Simulation summary

According to r2SCAN, substitutional Cu on Ir sites at the IrAl(110)/O-terminated α-quartz SiO<sub>2</sub>(0001) coincidence interface (most open Ir site, solute density 1/1.27 nm⁻², coincidence cell 10:6, twist 0°, ε(SiO<sub>2</sub>) = 1.4%, -0.6%) (remark: not checked against measurements; an idealized interface, with no sites tried inside the SiO2; the partner has distorted; the host has moments that may be an artifact) has an E<sub>seg</sub> relative to a substitutional site in bulk IrAl (negative if bound) of -2.13 eV.